DFT results

According to HSE06, N replacing C (N_C) (next to 3 Ta and 3 V) in TaVCrC2 [R3m] (1 out of 14) has a density of states within about 0.4 eV of the Fermi level of 0.524 states/eV per atom.
According to r2SCAN, the (11-20) surface of BaLaAu4 [P6/mmm] (7.1 Å film) has a mean distance to the nearest neighbour of 2.967 Å, a distance between the film's outermost nuclei of 4.902 Å and a shortest distance between two atoms of 2.808 Å.
At the PBEsol level, Rb2HOCl [P2_1/m] (remark: doubtful) shows a hole mass (harmonic mean over directions) of 7.720 m_e.
At the r2SCAN level, the Ba2AgO4 (001) surface [I4/mmm] (19.3 Å thick layer) shows a surface energy of 0.52 J/m².